{"compound": "F₂OTe", "space_group": "Pca2₁", "method": "r²SCAN+D3(BJ)", "remark": "without LO-TO splitting", "top zone-centre optical mode [1/cm]": 757}
{"compound": "Al₃Ga₂P₃Sb₂", "space_group": "Imm2", "method": "PET-OMAD-S (machine-learned potential)", "incompressibility [GPa]": 66}